Simulation summary

[HSE06 hybrid DFT] V_O near the Al2O3/Al0.25Ga0.75N(0001) interface, 3.1 Å into the amorphous Al2O3 from interface 1, the Ga face, (0001), of Al0.25Ga0.75N against Al2O3, at a site bonded to 3 Al (remark: one site in one model; a metastable level; not converged with the cell's size; a lower structure may be missing; this method missed its lab check): (+2/+1) charge transition level above the VBM of Al0.25Ga0.75N = 3.39 eV, E_C − E_t (+2/+1, Al0.25Ga0.75N) = 0.33 eV, +2/+1 trap level above the valence band edge of amorphous Al2O3 = 3.86 eV, E_CBM(a-Al2O3) − ε(+2/+1) = 1.58 eV